First-principles data

| Formula | Space group | System | Method | Remark | Result |
|---|---|---|---|---|---|
| BaGaF5 | P212121 | interstitial F | r2SCAN with HSE06 band edges | - | unpaired-spin count for q = +1 0.00; unpaired-spin count for q = 0 1; unpaired-spin count for q = -1 0.00 |
| tetragonal ordered SrSe0.75S0.25 | P4/mmm | substitutional La impurity at the Sr site, 1a site at x = 0, y = 0, z = 0, growth conditions giving the lowest defect formation energy | r2SCAN+rVV10 with HSE06 band edges | further charges may be stable | defect formation energy at the valence band maximum (q = +1) -2.28 eV |